{"formula": "ordered CsK₀.₅Rb₀.₅TeSe₂", "sg": "Cm", "xc": "SCAN", "remark": "doubtful: it includes the strain energy of another functional's geometry", "enthalpy of mixing ΔH_mix from the Cm end members Cs₂KRbTe₆ and Cs₂KRbSe₆ [meV/atom]": -54.95}